Calculations on an N atom (in C8H24N4Ta; bonded to 2 C and Ta; accepting an H bond from O; one of 4 alike) of reacted Ta(NMe2)5 (split into C8H24N4Ta (on O) and C2H6N (on Si)) on dried amorphous SiO2 surface with strained, exposed Si and a free OH density of 1.4 nm⁻² (coverage 0.69 per nm²) with HSE06 ΔSCF on r2SCAN+rVV10 geometries (remark: not checked against measurements; one small patch, and a learned potential made the glass; the surface is metastable, as it has a lower form; other products may be lower) yield a core-level N 1s binding-energy shift (relative to N bonded to 2 C and Ta in gaseous Ta(NMe2)5, the mean over its unlike such atoms) of 0.62 eV.